DFT results

compound & symmetry & method & remark & mixing enthalpy with respect to Imma CrIn2Se4 and Imma CrIn2S4 [meV/atom] \\
\hline
CrIn2Se2S2 & Imma & DFT-HSE06 & doubtful: it includes the strain energy of another functional's geometry & 1.077 \\